Calculated properties

When CaMgTaN3(100) surface in P2_1/m, No. 11 (11.5 Å slab) is calculated with r2SCAN meta-GGA, the IP is 2.7 eV.
When a neutral v_K center in CsKNiC4N4 in C2/c, No. 15 (44-atom supercell) is calculated with r2SCAN meta-GGA, the average outward relaxation of the first-neighbor shell around the defect is 0.134 Å and the largest host-atom relaxation distance is 0.327 Å.
When K5SrNa2Ag4As4 in P1, No. 1 (dopants close together) is calculated with r2SCAN meta-GGA, the minimum distance between the two strontium atoms is 3.847 Å.
When a neutral v_Zr center (next to 1 S, 4 Se and 1 Te) in a sheet of Zr3S2Se3Te (27-atom supercell) is calculated with r2SCAN meta-GGA, the computed largest gap near EF is 1.196 eV and the computed HOMO-LUMO gap is 1.196 eV.
We ran HISS on Co2Pt4Ni3(100) surface in C2/m, No. 12 (12.2 Å slab) and found that its net spin moment is 1.0 Bohr magnetons per atom.
When a neutral v_Mo center in Mo4Cr in I4/m, No. 87 (25-atom supercell) is calculated with r2SCAN meta-GGA, the near-Fermi-level density of states (DOS, window half-width ≈ 0.4 eV) is 0.665 states/eV per atom.
We ran DFT (PBEsol) on BiInO3(100) surface in Pna2_1, No. 33 (6.0 Å slab) and found that its electron affinity (EA) is 3.6 eV.
We ran DFT-LDA on an I_Te center (next to 3 Mg and 1 Zn) in MgZn2SeTe2 in P3m1, No. 156 (1 out of 18) and found that its substitutional energy is 0.0 eV.
When Ga substituting for Al in Ag7Al in Fm-3m (1 in 4) is calculated with HSE12 (remark: doubtful), the near-Fermi-level density of states (DOS, window half-width ≈ 0.4 eV) is 0.184 states/eV per atom.
We ran HSE06+D3(BJ) on a sheet of TaSn2PtSe8 in Pm, No. 6 (number of layers: 2) and found that its computed E_gap is 0.0 eV.
We ran r2SCAN meta-GGA on Na3As-type Na3P(10-10) surface (8.5 Å slab) and found that its surface energy per unit area is 0.9 J m-2.
When Ag9Cu(101) surface in P4/mmm, No. 123 (8.5 Å slab) is calculated with HSE06 hybrid DFT, the computed E_gap is 0.0 eV.
When MgZr2Mo(110) surface in P4/mmm, No. 123 (9.6 Å slab) is calculated with r²SCAN+SOC, the surface energy per unit area is 1.7 J m-2.
When TiTa2Ge2(100) surface in P4/mbm, No. 127 (6.7 Å slab) is calculated with r²SCAN+SOC, the work function is 4.3 eV.
When a Ni_In center in rock-salt InAs (1 out of 16) is calculated with DFT-LDA, the near-Fermi-level density of states (DOS, window half-width ≈ 0.4 eV) is 0.514 states/eV per atom.
We ran MACE-MPA-0 (machine-learned potential) on Y3PdAg2(11-20) surface in P-3m1, No. 164 (5.0 Å slab) and found that its surface energy per unit area is 0.8 J m-2.
When CaZnP in C2/m is calculated with r2SCAN meta-GGA, the mean atomic volume is 21 Å³ per atom.
When YCr2O6(10-11) surface in P-31m, No. 162 (12.7 Å slab) is calculated with HSE06 hybrid DFT, the computed E_gap is 1.6 eV.
When an In_Ir center in Ca4IrO6 in R-3c, No. 167 (1 out of 4) is calculated with optB88-vdW, the total magnetization of the cell is 4 μ_B and the max. atomic spin moment ms is 0.716 μ_B.
When a Ga_Sn center in Zr6IrSn2 in P-62m, No. 189 (1 out of 6) is calculated with DFT (PBEsol), the substitutional energy is 0.3 eV.
When the (100) surface of InGaNSb in Pmn21 (11.5 Å film) is calculated with GAM, the electron affinity (EA) is 4.2 eV.
When a Co_Ru center in RuGa2 in Fddd, No. 70 (1 out of 16) is calculated with revPBE0, the total magnetization of the cell is 1 μ_B and the max. atomic spin moment ms is 1.470 μ_B.
When MgY2Sc(110) surface in P4mm, No. 99 (7.4 Å slab) is calculated with r²SCAN+D3(BJ)-ATM, the work function is 3.1 eV.
We ran SG4 on TaPt2Ni(100) surface in Pmmn, No. 59 (8.8 Å slab) and found that its work function is 4.9 eV.
We ran r2SCAN meta-GGA on BaCo6As4 in I4/mmm and found that its near-Fermi-level density of states (DOS, window half-width ≈ 0.4 eV) is 0.613 states/eV per atom.
When P substituting for S (4-fold site) in Pb2CdS3 in Imm2 (1 in 15) is calculated with MACE-MPA-0 (machine-learned potential), the substitutional energy is 1.6 eV.
We ran PET-MAD-S 1.6 (machine-learned potential) on a Sn_Al center in CuGa4Al in I4/mcm, No. 140 (1 out of 4) and found that its substitutional energy is 0.8 eV.
When Hf6AgSb2(10-10) surface in P-62m, No. 189 (6.7 Å slab) is calculated with DFT (PBEsol), the near-Fermi-level density of states (DOS, window half-width ≈ 0.2 eV) is 1.353 states/eV per atom.
When Pd8Cu2In(100) surface in C2/m, No. 12 (19.8 Å slab) is calculated with DFT (PBEsol), the work function is 4.9 eV.
We ran DFT (PBEsol) on a (100) film of BaRhPdSb2 (ca. 9 Å thick, in the ordered crystal's own setting, outermost Rh sites occupied by Co) and found that its average nearest-neighbour interatomic distance is 2.701 Å, its thickness between the outermost atoms is 7.271 Å and its nearest-neighbour distance from a substitution site to the rest of the slab is 2.473 Å.
We ran HSE06 hybrid DFT on ThCd2(10-11) surface in P6/mmm, No. 191 (13.3 Å slab) and found that its work function is 3.6 eV.
We ran HSE06 hybrid DFT on an Ag_Mn center in HMnNiO3 in Cmc2_1, No. 36 (1 out of 4) and found that its lattice parameter a is 2.882 Å, its lattice parameter b is 14.68 Å, its unit-cell parameter c is 5.318 Å, its average of the 5 shortest interatomic distances from the doping site is 2.116 Å and its relative change in mean atomic volume is 2.167 %.